[HSE06 on r2SCAN geometries] lead monotelluride (space group Fm-3m), slip by 1/2[1-10] on the (111) plane (remark: not checked against measurements; the crystal is soft or unstable, so it depends on the cell's height): unstable stacking fault energy (also relaxed sideways) = 261 mJ/m²
[optB88-vdW//rev-vdW-DF2] the reaction SiH2I2* → SiHI2* + H* on Mo(321) (remark: the same calculation in rev-vdW-DF2 missed its lab check; it probably has a faster way to split; only an estimate, as no saddle converged; a reactant or product has no intact minimum): energy of the transition state relative to the gas-phase reactant = -1.35 eV
[LDA on r2SCAN+rVV10 geometries] substrate-free Hf0.5Zr0.5O2 film 8 cation layers thick, cut parallel to the (011) plane of the monoclinic P21/c crystal, Hf and Zr on alternate atomic planes, top and bottom surfaces each with 3 × (2 F in place of one O) per 38 Å² cell (remark: not checked against measurements): surface energy (mean of both faces, relative to the crystal and free HF and H2O at 0 K) = -0.81 J/m2, energy relative to the bulk monoclinic (P21/c) phase and free HF and H2O at 0 K = -238.0 meV per cation, energy change from the bare film (per O replaced by 2 F, taking up HF and giving off H2O, negative if favorable) = -2.009 eV, magnitude of the difference between its faces' vacuum levels = 0.06 eV
[r2SCAN-D4//ωB97X-D3(BJ)] gas-phase silylation Ir(acac)(CO)2 + SiHCl3 → Ir(SiCl3)(CO)2 + Hacac, Hacac: acetylacetone (enol), acac: acetylacetonate (remark: not checked against measurements): transition-state enthalpy at 298 K (relative to the separated reactants, singlet path, step 1 of 2) = 50.4 kJ/mol
[RPBE-D3(0) on r2SCAN+rVV10 geometries] single O atom on a pristine freestanding h-BN monolayer (remark: barely checked against measurements): binding energy (at its deepest site, against the free atom, positive if bound) = 1.60 eV, energy relative to ½ O2 (at its deepest site) = 1.28 eV
[ωB97M-V//ωB97X-D3(BJ)] gas-phase dissociation C2F5Cl⁻ (much stretched) → CF2ClCF2 + F⁻, parent molecule: chloropentafluoroethane (remark: not checked against measurements): dissociation energy at 0 K = 2.59 eV
[r²SCAN] N on O's site in amorphous In-Zn oxide (In:Zn = 5:1), at an O site originally bonded to Zn at 1.97 Å, Zn at 2.01 Å, In at 2.16 Å, In at 2.18 Å (remark: a learned potential made the glass; not checked against measurements, and a related check on crystals missed; one site in one model; in a larger cell the conduction band may take its electrons): transition level above valence band (+1/-1) = 0.47 eV
[rev-vdW-DF2] TiI4/C54-TiSi2(111) (Si termination, Ti precoverage 17.6 nm⁻²), 1.36 nm² of surface per periodic cell (remark: an adsorbed state may be short-lived; it may split as it lands): net Bader charge on the adsorbate = -1.98 e, work function change on adsorption = 0.35 eV, highest harmonic wavenumber of the adsorbate = 184 cm-1